Computed values

180° domain wall on the (100) plane in tetragonal BaTiO3, at -2% biaxial strain perpendicular to the polar axis
functional: DFT-PBEsol
remark: the same calculation in r2SCAN+rVV10 missed its lab check
domain wall thickness 2ξ from a hyperbolic tangent fit: 2.2 Å